## rhombohedral BiAlO₃, under biaxial strain of +2.4% in the (112̄0) plane
MACE-MPA-0+D3(BJ) (machine-learned potential) results
cell volume per atom: 11.7 Å^3/atom